DFT results

Formula	Space group	Case	Theory	Remark	Result
monoclinic Al1 B1 N1 P1	C2/m	at 10 GPa	revM06	-	calculated min. direct gap 3.804 eV
SrInAlF6	P312	-	PET-MAD-S 1.6 (machine-learned potential)	without LO-TO splitting	highest Γ-point phonon frequency 550 cm⁻¹
orthorhombic Al4 Co2 Ir1 Ni1	Pmm2	-	HISS	doubtful	atomic volume 12.2 Å3/atom
trigonal B2 In4 P5 Sb1	P3m1	-	DFT (r2SCAN)	doubtful	DOS within ~0.4 eV of EF 0.105 states/eV per atom
tetragonal Mg1 S4 Te1 Zn4	I-4m2	on the lattice of MgCd4S4Te	DFT (r2SCAN)	doubtful	harmonic average of the effective mass of holes over crystal directions 0.581 m_0
monoclinic As2 Ca1 Ge1 O8	C2/m	-	DFT (r2SCAN)	-	heat of formation -1.88 eV/atom
K3ClBr2	P-3m1	-	DFT (PBEsol)	-	atomic volume 33.5 Å3/atom
rhombohedral Al4 As4 S1 Zn1	R3m	-	MACE-MPA-0 (machine-learned potential)	-	K0 78 GPa
orthorhombic Ag7 Ga1	Fmmm	-	rMS-RPBEl	-	DOS within ~0.2 eV of EF 0.280 states/eV per atom
orthorhombic Ni2 Zn1	Immm	-	DFT-LDA	-	atomic volume 10.7 Å3/atom
monoclinic S2 Sb2 Sn2 Te3	Cm	-3% biaxial strain in the (100) plane	DFT (r2SCAN)	-	average in-plane normal stress (+ tensile, − compressive) -2.517 GPa
cubic Bi1 Ga1	Pm-3m	-	DFT (r2SCAN)	-	heat of formation 0.25 eV/atom